Calculated properties

Within PET-OMat-S (machine-learned potential), In2Sb2SeTe5 (space group Cm) is found to have a formation enthalpy of -0.21 eV/atom.